Simulation summary

| Compound | Space group | System | Functional | Remark | Result |
|---|---|---|---|---|---|
| zincblende Zn$_{0.67}$Mg$_{0.33}$O with 2.08% of the anion sites occupied by Se | - | stress-free, one quasi-random Zn32Mg16O47Se cell | GGA-PBEsol | not checked against measurements | a-axis lattice parameter 4.574 Å |
| aqueous-phase Si–N bond breaking by HF in silicon nitride modeled by the Si(OH)$_{3}$-NHSiH$_{3}$ cluster | - | 6 further explicit waters, etchant at 1 mol/L, associative path | r²SCAN-D4/SMD//B3LYP-D4 | this method missed its lab check; the change with temperature is unreliable; ωB97M-V's Si-N barriers are far below those from measured etch rates | log10 k (Eyring, per bond, k in s⁻¹, 80 °C, 1 M etchant) 5.1 |
| fragmentation of surface-bound Zn(C$_{2}$H$_{5}$)$_{2}$ into surface-bound Zn(C$_{2}$H$_{5}$) and C$_{2}$H$_{5}$ on the (111) face of iridium initially covered by 4.8 C$_{2}$H$_{5}$/nm² | - | 1.03 nm² cell | r²SCAN+rVV10//rev-vdW-DF2 | the same calculation in rev-vdW-DF2 missed its lab check on clean surfaces' barriers; it may split as it lands | E$_{a}$ from the adsorbed reactant 0.02 eV |
| m-zirconium(IV) oxide | - | complex formed by Hf on the Zr site and an interstitial H atom, charge -1 | r²SCAN | - | average Bader charge of 2 O atoms 4.1 Å from the defect center -1.30 e; Bader charge of one Zr atom 4.3 Å from the defect center 2.65 e |
| ferroelectric orthorhombic hafnium(IV) oxide | - | complex formed by Al on the Hf site and Al on the Hf site, charge -1, spin 1/2, about C1 symmetry, nucleus: Al with 5 O at 1.87 to 2.18 Å, part of the defect, 2.73 Å from the atom with the most spin | PBEsol on HSE06 geometries | this charge is never the stable one; the electron may be partly the host's own | ²⁷Al nuclear quadrupole coupling constant (NQCC) 6.31 MHz; integrated spin magnetization in the atom's Voronoi volume -0.001 electrons |
| Ir/Os(0001) (single adatom) | - | - | transition-state theory on RPBE with r²SCAN+rVV10's prefactor | the same calculation in r2SCAN+rVV10 missed its lab check on barriers | hop frequency per pathway in the easiest direction at 25 °C 47 s⁻¹; hop frequency per pathway in the easiest direction at 100 °C 7000 s⁻¹; hop frequency per pathway in the easiest direction at 250 °C 2.1e+06 s⁻¹; hop frequency per pathway in the easiest direction at 400 °C 4.9e+07 s⁻¹ |
| gas-phase ligand exchange Ir(acac)(cod) + AlI3 → Ir(cod)I + Al(acac)I2 | - | acac: acetylacetonate, cod: 1,5-cyclooctadiene | r²SCAN-D4//ωB97X-D3(BJ) | not checked against measurements | singlet TS enthalpy at 298 K with respect to the isolated reactants (step 2 of 2) -106.6 kJ mol⁻¹ |
| RuSi | Pm-3m | in biaxial tension in (100), equal strains in the plane, free along its normal | r²SCAN | not checked against measurements; approximate; only a few wavevectors were tested | Cauchy stress at the first lattice instability (soft-phonon type) 31.1 GPa; critical biaxial engineering strain ε$_{c}$ for the first instability 6.8 % |